First-principles data

ordered In0.75Ga0.25N (P-43m) by PET-OMat-S+D3(BJ) (machine-learned potential) => energy relative to the composition-weighted average of InN and GaN in their F-43m forms 28.58 meV per atom